Computed values

Compound  System  Method  Remark  Anion vertical detachment energy [eV]
gaseous Si(CH2tBu)F3  name: trifluoro(neopentyl)silane  CCSD(T)//ωB97X-D3(BJ)  not checked against measurements; the ion is at best metastable  1.66